(101)-oriented α-cristobalite SiO2 with 4.9 single surface silanol groups per square nanometer, etch step (*O)SiF3 + CH2F2(g) → *OCH2F + SiF4(g) (CH2F2 breaking the last Si-O back bond; once the site has reacted with 2 HF), 1.63 nm² cell; r2SCAN+rVV10; Si-F distance at the transition state (a bond that the reaction forms) 1.67 Å; O-C distance at the transition state (a bond that the reaction forms) 2.35 Å; fluorine–carbon separation in the transition state for the bond that breaks 2.43 Å; silicon–oxygen separation in the transition state for the bond that breaks 1.85 Å; ν_imag(TS) (lower bound) 209 cm⁻¹
dimer-reconstructed Si(100)-(2×1) surface with each dimer atom capped by one F, etch step (*Si)2(*SiF)Si• + C2F6(g) → (*Si)2(*SiF)SiF + CF3(CF2)(g) (the dangling bond taking F from C2F6), 1.18 nm² cell; r2SCAN+rVV10; Si-F separation at the saddle point (bond formed in the reaction) 1.96 Å; interatomic F-C distance in the activated complex (bond cleaved by the reaction) 1.68 Å; lower bound on ν‡, the imaginary frequency at the saddle point 676 cm⁻¹